DFT results

Compound & Case & Theory & Remark & Result \\
\hline
H_i in a-In-Ga-O (In:Ga = 1:2) & mean over 6 sites with 2 In around the site & HSE06 hybrid DFT & a learned potential made the glass; not checked against measurements; in r2SCAN it would probably ionise first at some sites & E_a,min of a single metal-to-metal H hop, q = -1 0.84 eV \\
interstitial H in a-InGaZnO4 cooled at a rate of 3 K ps⁻¹ & mean over sites & HISS & a learned potential made the glass; not checked against measurements; in r2SCAN it would probably ionise first at some sites & E_a,min of a single metal-to-metal H hop, q = -1 0.73 eV \\
two H trapped at one O vacancy in amorphous In–Ga–Zn–O with an In:Ga:Zn cation ratio of 3:1:1 & mean over sites & DD-PBE0 & a learned potential made the glass; not checked against measurements; a larger cell would probably lower r2SCAN's barrier at most sites & minimum activation barrier for one-step recombination of two metal-bound H into H2 at charge 0 1.21 eV \\
H-occupied O vacancy in amorphous Ga-Zn oxide with Ga:Zn = 1:1 & mean over 5 sites with 1 Ga + 3 Zn around the site & HSE06 hybrid DFT & a learned potential made the glass; not checked against measurements & lowest single-hop barrier from metal-bound H to hydroxyl, charge state +1 1.48 eV; E_a,min of a single metal-to-metal H hop, q = +1 1.34 eV \\
H at an interstitial site in amorphous In-Ga-Zn oxide (In:Ga:Zn = 1:3:2 at. ratio) & mean over 4 sites with 1 In + 1 Ga + 1 Zn around the hydroxyl's O & HSE06 hybrid DFT & a learned potential made the glass; not checked against measurements & lowest barrier for a single proton hop to another O in the +1 charge state 0.63 eV \\
H at an interstitial site in amorphous In-Ga-Zn oxide (In:Ga:Zn = 1:1:2 at. ratio) & mean over 9 sites with 1 In + 1 Zn around the site & HSE06 hybrid DFT & a learned potential made the glass; not checked against measurements; in r2SCAN it would probably ionise first at some sites & E_a,min of a single metal-to-metal H hop, q = -1 0.80 eV \\
H_i in a-In-Zn-O (In:Zn = 2:1) & mean over sites & DD-PBE0 & a learned potential made the glass; not checked against measurements; only 9 of 32 sites gave a value; in r2SCAN it would probably ionise first at most sites; a larger cell would probably lower r2SCAN's barrier at most sites & lowest single-hop barrier from metal-bound H to hydroxyl, charge state -1 1.26 eV \\
H_O (one H on an O site) in amorphous In-Ga-Zn oxide with In:Ga:Zn = 5:1:6 & mean over sites & HSE06 hybrid DFT & a learned potential made the glass; not checked against measurements; in r2SCAN it would probably ionise first at some sites & lowest single-hop barrier from metal-bound H to hydroxyl, charge state +1 1.14 eV; E_a,min of a single metal-to-metal H hop, q = +1 1.37 eV \\
H at an interstitial site in amorphous In-Ga-Zn oxide (In:Ga:Zn = 2:1:1 at. ratio) & mean over sites & HSE06 (relaxed in HSE06) & a learned potential made the glass; not checked against measurements; only 8 of 32 sites gave a value; in r2SCAN it would probably ionise first at some sites; a larger cell would probably lower r2SCAN's barrier at most sites & lowest single-hop barrier from metal-bound H to hydroxyl, charge state -1 1.15 eV \\
H_i in a-In-Zn-O (In:Zn = 1:1) & mean over sites & DD-PBE0 & a learned potential made the glass; not checked against measurements & lowest barrier for a single proton hop to another O in the +1 charge state 0.71 eV \\
H_O (one H on an O site) in amorphous In-Ga-Zn oxide with In:Ga:Zn = 1:2:1 & mean over sites & HISS & a learned potential made the glass; not checked against measurements; in r2SCAN it would probably ionise first at some sites & lowest single-hop barrier from metal-bound H to hydroxyl, charge state +1 1.53 eV; E_a,min of a single metal-to-metal H hop, q = +1 1.75 eV \\
two H trapped at one O vacancy in amorphous In–Ga–Zn–O with an In:Ga:Zn cation ratio of 1:3:6 & mean over sites & HSE06 hybrid DFT & a learned potential made the glass; not checked against measurements & lowest one-step barrier height ΔE‡ from a pair of M–H species to M–H plus hydroxyl (q = 0) 1.21 eV; E_a,min of a single metal-to-metal H hop, q = 0 0.80 eV \\
H-occupied O vacancy in amorphous In-Ga oxide with In:Ga = 2:1 & mean over sites & DD-PBE0 & a learned potential made the glass; not checked against measurements; in r2SCAN it would probably ionise first at some sites & E_a,min of a single metal-to-metal H hop, q = +1 1.73 eV; lowest single-hop barrier from metal-bound H to hydroxyl, charge state +1 1.30 eV \\
H_O (one H on an O site) in amorphous In-Ga-Zn oxide with In:Ga:Zn = 5:1:3 & mean over sites & HSE06 hybrid DFT & a learned potential made the glass; not checked against measurements; in r2SCAN it would probably ionise first at some sites & E_a,min of a single metal-to-metal H hop, q = +1 1.79 eV; lowest single-hop barrier from metal-bound H to hydroxyl, charge state +1 1.31 eV \\
H at an interstitial site in amorphous In-Ga-Zn oxide (In:Ga:Zn = 4:1:1 at. ratio) & mean over sites & r2SCAN meta-GGA & a learned potential made the glass; not checked against measurements & lowest barrier for a single proton hop to another O in the +1 charge state 0.55 eV \\
interstitial H in amorphous In-Ga-Zn oxide (In:Ga:Zn = 4:2:3) & mean over sites & DD-PBE0 & a learned potential made the glass; not checked against measurements; in r2SCAN it would probably ionise first at some sites & E_a,min of a single metal-to-metal H hop, q = -1 0.78 eV \\
H at an interstitial site in amorphous In-Ga-Zn oxide (In:Ga:Zn = 2:2:1 at. ratio) & mean over 3 sites with 2 Ga around the hydroxyl's O & HSE06 hybrid DFT & a learned potential made the glass; not checked against measurements & lowest barrier for a single proton hop to another O in the +1 charge state 0.70 eV \\
H_i in a-Ga-Zn-O (Ga:Zn = 1:5) & mean over sites & DD-PBE0 & a learned potential made the glass; not checked against measurements; a larger cell would probably lower r2SCAN's barrier at most sites & lowest single-hop barrier from metal-bound H to hydroxyl, charge state -1 1.13 eV \\
interstitial H in amorphous In-Ga-Zn oxide (In:Ga:Zn = 10:1:1) & mean over 10 sites with 3 In around the hydroxyl's O & HSE06 hybrid DFT & a learned potential made the glass; not checked against measurements & lowest barrier for a single proton hop to another O in the +1 charge state 0.72 eV \\
molecule of H2 occupying an interstice of the amorphous In2O3 network & mean over sites beside voids & HISS & a learned potential made the glass; not checked against measurements & lowest single-jump migration energy E_m of H2 (charge 0) 0.83 eV; barrier height of the easiest single hop taking H2 to one H on metal and an OH group, charge state 0 0.49 eV \\
V_O-2H complex in a-InZnO with In:Zn = 1:5 & mean over sites & HSE06 hybrid DFT & a learned potential made the glass; not checked against measurements; in r2SCAN it would probably ionise first at some sites & E_a,min of a single metal-to-metal H hop, q = 0 0.93 eV \\
two H trapped at one O vacancy in amorphous In–Ga–Zn–O with an In:Ga:Zn cation ratio of 2:1:2 & mean over sites & DD-PBE0 & a learned potential made the glass; not checked against measurements; a larger cell would probably lower r2SCAN's barrier at some sites & lowest one-step barrier height ΔE‡ from a pair of M–H species to M–H plus hydroxyl (q = 0) 1.29 eV; minimum activation barrier for one-step recombination of two metal-bound H into H2 at charge 0 1.63 eV \\
H_i in a-In-Ga-O (In:Ga = 1:1) & mean over 4 sites with 1 In around the site & HSE06 hybrid DFT & a learned potential made the glass; not checked against measurements; in r2SCAN it would probably ionise first at some sites & E_a,min of a single metal-to-metal H hop, q = -1 0.81 eV \\
H_i in a-In-Ga-O (In:Ga = 3:1) & mean over sites & DD-PBE0 & a learned potential made the glass; not checked against measurements & lowest barrier for a single proton hop to another O in the +1 charge state 0.57 eV \\